Simulation summary

BrC2CsN2Ni (No. 139) by PBEsol+DMFT → calculated band gap 2.10 eV
BiCuIn4Se8 (No. 160), neutral Se-site vacancy (next to 1 Cu and 3 In), 28-atom simulation cell, with respect to the elemental phases by GAM (remark: doubtful: it includes the strain energy of another functional's geometry) → formation energy 0.76 eV
Ca3MgPd8 (No. 160), Ti on the Ca site (next to 3 Ca, 1 Mg and 12 Pd), 1 of 12 replaced by r2SCAN → lattice constant a 5.358 Å, lattice constant c 26.41 Å, mean distance from the doped site to its 16 nearest neighbours 3.222 Å, change in volume per atom -0.467 %
ScGeO, (100) film, about 7 Å thick (on the ordered crystal's own axes) by r2SCAN → work function 3.92 eV
ordered Sb2Se0.5Te2.5 (No. 160) by PET-MAD-S 1.6+D3(BJ) (machine-learned potential) → elastic constant C44 23.71 GPa, Poisson's ratio (Hill average) 0.257
C2HfTaV (No. 160), Si on the C site (next to 3 Ta and 3 V), 1 of 14 replaced by HSE06 (remark: doubtful: the average over energy may be far from the value at the Fermi level itself, and can even change the other way) → density of states within about 0.4 eV of the Fermi level 0.363 states/eV per atom
Co2Fe(001) (No. 12), 15.8 Å slab by SOGGA → net magnetic moment 2.04 μB/atom
Ca3MgO2S2 (No. 65) by mTASK → mean electron effective mass 0.46 m_e
monoclinic Pt3Si, Ag on the Pt site (site 2 of 3), 1 of 24 replaced by PET-OMat-S (machine-learned potential) → substitution energy 0.90 eV
Co6NbTi5(010) (No. 71), 9.7 Å slab by HSE06 (remark: doubtful: it includes the strain energy of another functional's geometry) → surface energy 2.91 J/m2
Bi2CuTi4(101) (No. 140), 10.9 Å slab by LDA (remark: doubtful: it includes the strain energy of another functional's geometry) → surface energy 1.62 J/m2
Ca5P3H (P63/mcm), neutral Ca vacancy (5-fold site), 36-atom cell, from the pure elements by r2SCAN → formation energy 3.95 eV
PdZrSb2 (P4/nmm), (100) surface, 6.3 Å film by HSE12s+SOC → calculated band gap 0.00 eV
monoclinic AlNbO4 (C2/m), (110) surface, 7.2 Å film by PBEsol → surface energy 0.81 J/m2
KCaCl3 (Cmcm), neutral Cl vacancy (site 1 of 2), 30-atom cell by r2SCAN → net spin moment of the cell 1 μB, largest spin moment on one atom 0.060 μB
LaVO4 (I41/a), (001) surface, 8.9 Å film by HISS+SOC → calculated smallest direct gap 5.285 eV